First-principles data

amorphous indium gallium zinc oxide with an atomic ratio of In:Ga:Zn = 4:1:1, O atom (bonded to 2 In and 1 Ga; 3.46 Å from the defect) at interstitial H (charge -1; as a hydroxyl; nearest metals Ga at 2.5 Å, Zn at 2.7 Å, In at 2.7 Å, Zn at 3.1 Å and In at 3.2 Å) | r²SCAN (remark: such values missed their lab check; a learned potential made the glass; it may ionize in a larger cell; metals trap two of the electrons, and in HSE06 such forms are almost never as stable as charge +1) | ¹⁷O quadrupolar coupling constant C_Q -3.58 MHz | η (EFG) 0.79
gaseous SiFCl2, name: dichlorofluorosilyl radical | ωB97X-D3(BJ) | Hirshfeld partial charge on silicon 0.37 e | Hirshfeld partial charge on fluorine -0.19 e | q_Hirshfeld per Cl atom -0.09 e | Hirshfeld spin population ρ_spin(Si) 0.70 | Hirshfeld spin population ρ_spin(F) 0.06 | Hirshfeld spin density on each chlorine atom 0.12
cleavage of the Si–Cl bond in Si(OH)3-Cl by aqueous HF, 3 additional explicit water molecules, 1 M etchant, direct pathway without adduct formation | ωB97M-V/SMD//B3LYP-D4 (remark: this method missed its lab check) | electronic energy of the reactant complex relative to the isolated reactants -35.1 kJ/mol | electronic energy of the transition state relative to the separated reactants (Si-F forms, Si-Cl breaks and 2 H transfers) -3.6 kJ/mol | E_el(product complex) − E_el(separated reactants) -94.7 kJ/mol
TiN (100), bare, tricarbonyl(1,3-cyclohexadiene)ruthenium adsorbed on a full inhibitor layer of acetylacetone (enol) (bound by Hacac → C5H7O2* + ½ H2; 3.4 per nm²), 1.78 nm² periodic slab model | rev-vdW-DF2//r2SCAN+rVV10 (remark: not checked against measurements; its electronic state is in doubt) | non-dissociative adsorption energy (negative if bound) -0.45 eV
two-atom system of uncharged P and Zr in free space, lowest-energy state found, separate α and β spatial orbitals | scalar-relativistic r2SCAN | total spin squared ⟨S²⟩ at an interatomic distance of 1.1 Å 3.75 | total spin squared ⟨S²⟩ at an interatomic distance of 1.2 Å 3.75 | total spin squared ⟨S²⟩ at an interatomic distance of 1.3 Å 3.76 | total spin squared ⟨S²⟩ at an interatomic distance of 1.4 Å 3.76 | total spin squared ⟨S²⟩ at an interatomic distance of 1.5 Å 3.76 | total spin squared ⟨S²⟩ at an interatomic distance of 1.6 Å 1.05
amorphous SiO2 with 4.1 OH per nm², carrying the product of O-H* + MoCp2H2 → O-MoH(C5H5)2* + H2, reaction MoH(C5H5)2* + H2 → MoH2(C5H5)2* + H* (with that H on an atom that held the fragment), 1.45 nm² periodic slab model | optB88-vdW//r2SCAN+rVV10 (remark: not checked against measurements; a product has no bond to the surface, and might desorb; one patch of a glass that a learned potential made; other bonds change too; the precursor's own reaction is doubtful; the slab has a lower form) | ΔE_rxn (separated reactants → adsorbed products) -0.15 eV
a single Cu adatom at a close-packed step of Ta(110) | r2SCAN+rVV10 (remark: the program warned about an electronic state; the slab's magnetism may be an artefact) | energy at the lower step edge relative to the terrace -0.416 eV
SiN on the mixed aluminum/cobalt-terminated CoAl (110) surface | rev-vdW-DF2 | Bader charge on the adsorbate (net) -1.10 e | work function change upon adsorption at one adsorbate per 0.91 nm² -0.04 eV | maximum harmonic vibrational wavenumber of the adsorbate 980 cm⁻¹
non-crystalline InGaZnO4 formed by cooling at 270 kelvin per picosecond, O atom (bonded to 2 In and 1 Ga; 2.86 Å from the defect) at interstitial H (charge -1; as H on metal; nearest metals Ga at 1.7 Å, In at 2.0 Å, In at 2.7 Å, Ga at 3.1 Å and Ga at 3.1 Å) | LAK on r2SCAN geometries (remark: such values missed their lab check; a learned potential made the glass; usually not the lowest form at this charge) | ¹⁷O quadrupolar coupling constant C_Q 4.81 MHz
pristine monoclinic ZrO2(-111), N atom (bonded to 2 C, and to Zr of the surface) of intact adsorbed pyridine, at a coverage of 0.75/nm² | PBEsol ΔSCF on r2SCAN+rVV10 geometries (remark: its lab check passed, but had no case like this) | binding energy E_b of the nitrogen 1s level with respect to the vacuum level of the surface without adsorbates (calibrated to one measured line) 405.20 eV
Si(100)-2×1:Cl, with a single Cl on every dimer atom, reaction MoO2Cl2 → MoOCl* + O* + Cl* (in which further bonds part too, opening one of the surface's Si-Si bonds, with one of its O inserted into a bond of the surface), 1.18 nm² periodic slab model | rev-vdW-DF2//r2SCAN+rVV10 (remark: r2SCAN+rVV10 missed its lab check on barriers; a lower path may exist; a structure isn't fully relaxed; its electronic state is in doubt; other bonds change too; the saddle may be that of another motion) | surface reaction barrier starting from the adsorbed state 1.63 eV | apparent barrier (transition state vs. separated reactants) 1.37 eV | maximum activation energy from any minimum along the reaction path 1.61 eV
the reaction NHNH* → 2 NH* on Ni(111) | optB88-vdW//rev-vdW-DF2 (remark: not checked against measurements) | ΔE_rxn (species adsorbed separately) -1.82 eV
electron-impact dissociative attachment of IrO2Br gas forming IrOBr and O⁻ | B2GP-PLYP-D3(BJ)//ωB97X-D3(BJ) (remark: not checked against measurements) | thermodynamic energy threshold E_thr at 0 K 3.84 eV
the aqueous cleavage of the Ga-N bond of Ga(OH)2(H2O)-NHGa(OH)2(H2O) (a cluster model of GaN) by HF2⁻ with NH4⁺, 3 further explicit waters, etchant at 1 mol/L, its parts already together, a path on which the metal first binds the new group | LC-ωPBE-D3(BJ)/SMD//B3LYP-D4 (remark: this method missed its lab check; the change with temperature is unreliable; the metal has fewer neighbors than in many solids, so may react far more easily than its film; the metal may hold too few waters; ωB97M-V's barriers on metals are below measured ones; forms with a further bridge, which can be much lower, were left out) | log10(k_Eyring/s⁻¹) per bond at 80 °C with 1 mol/L pre-associated etchant 3.8
near-interfacial V_O defect with one H atom added, a-HfO2 on a-In2O3, in the amorphous In2O3, 0.6 Å away from interface 1 | r²SCAN (remark: one site in one model; the passivant doesn't stay bonded at the defect; this method missed its lab check) | oxygen-hydrogen bond length, charge state +3 0.983 Å | harmonic O–H stretching wavenumber in charge state +3 3428 cm⁻¹ | O-H stretching-mode wavenumber including anharmonicity, charge state +3 3191 cm⁻¹ | harmonic O-D stretch wavenumber at charge state +3 2495 cm⁻¹ | anharmonic O-D LVM wavenumber, q = +3 2370 cm⁻¹
antipolar orthorhombic Pbca ZrO2 with a scandium cation fraction of 6.25% and a compensating oxygen-vacancy concentration of 1.56% of O sites, epitaxial constraint: polar phase (111), biaxial strain -1%, orientation of lowest energy for this phase, 1 SQS, Zr30Sc2O63 | r2SCAN+rVV10 (remark: not checked against measurements) | shortest edge length of the pseudo-cubic unit cell 5.016 Å | intermediate pseudocubic lattice constant 5.086 Å | longest cell edge in the pseudocubic setting 5.231 Å
baddeleyite-type HfO2, F_i–Al_Hf pair, charge -1, spin 1/2, about C1 symmetry, nucleus: Hf with 7 O at 2.08 to 2.28 Å and 1 F at 2.12 Å, 2.19 Å from the atom with the most spin | PBEsol on HSE06 geometries (remark: this charge is never the stable one) | spin density integrated over the atom's Voronoi cell -0.009 electrons
gaseous SH(OiPr), name: hydrido(isopropoxo)sulfur | B2GP-PLYP-D3(BJ)//ωB97X-D3(BJ) (remark: not checked against measurements) | vertical ionization energy 9.23 eV | adiabatic electron affinity (AEA) 0.31 eV | E(neutral) − E(anion) at the anion's equilibrium geometry 2.52 eV
an O vacancy in amorphous In-Ga-Zn oxide (In:Ga:Zn = 2:1:2), mean over sites | DD-PBE0 (remark: a learned potential made the glass; not checked against measurements; leaves out sites that trap nothing, so probably too deep for the whole film; some of its traps are shallow in r2SCAN, and may ionise in a larger cell) | charge-state transition level (0/2+) under the CBM 0.04 eV | energy separation E_C − E_T for the +2/0 transition, each charge state having made any downhill hop -0.09 eV | +2/0 charge transition level below the conduction-band edge, without any site change between charge states 0.36 eV
hydroxylated anatase TiO2(001), with 4.7 terminal OH per nm², surface O atom (bonded to H and Ti, and to Ti of the adsorbate; 0.5 Å above the adsorbate-free surface's top heavy atom) beside the adsorbed product of the step O-TiCl3* + H2O → O-TiCl2(OH)* + HCl (earlier: TiCl4 binds at O-H and loses Cl as HCl), coverage 0.78 per nm² | PBEsol ΔSCF on r2SCAN+rVV10 geometries (remark: its lab check passed, but had no case like this; the real surface's full reconstruction is left out; the product may have lower forms) | binding energy E_b of the oxygen 1s level with respect to the vacuum level of the surface without adsorbates (calibrated to one measured line) 537.55 eV | O 1s relative binding energy (substrate line set to zero) 1.86 eV
Ruddlesden-Popper form of Sr2TiO4, (001) film at +3% biaxial strain, space group Aea2, the ideal Ruddlesden-Popper cell's axes a ≤ b | LDA (remark: the same calculation in r2SCAN+rVV10 missed its lab check; functionals give different space groups; the cell is polar, so this may be a frozen ferroelectric's response; r2SCAN+rVV10 missed a lab check of how strain shifts anatase's soft mode) | polar soft-mode frequency ω_SM along a 102 cm⁻¹ | b-axis soft-mode frequency 102 cm⁻¹ | polar soft-mode frequency ω_SM along c 223 cm⁻¹ | relative weight of the soft mode in the phonon part of the permittivity (E ∥ a) 0.46 | ratio of the soft-mode dielectric strength to the ionic permittivity along b 0.46 | Δε_soft/ε_ion along c 0.31
gas-phase dissociative electron attachment e⁻ + SeMe(NCO) → SeMe⁻ + NCO | B2GP-PLYP-D3(BJ)//ωB97X-D3(BJ) (remark: not checked against measurements) | thermodynamic energy threshold E_thr at 0 K 1.03 eV
amorphous SiO2 on β-Ga2O3(010), O atom (bonded to 3 Ga at 1.79 to 1.94 Å; 1.0 Å into the β-Ga2O3 from the interface) in a stack | r2SCAN ΔSCF on HSE06 geometries (remark: atoms' shifts narrowly missed their lab check; one small model of the interface) | ΔBE of O 1s (reference: mean line inside β-Ga2O3) -0.63 eV
rutile GeO2 (P42/mnm), F on O's site next to a vacancy of O, charge +1, atom: Ge with 4 O at 1.85 to 1.93 Å and 1 F at 2.09 Å, 1.7 Å from the defect | r²SCAN | ground-state Bader charge of Ge 1.98 e | Bader charge difference Δq of Ge (defective minus pristine crystal) -0.60 e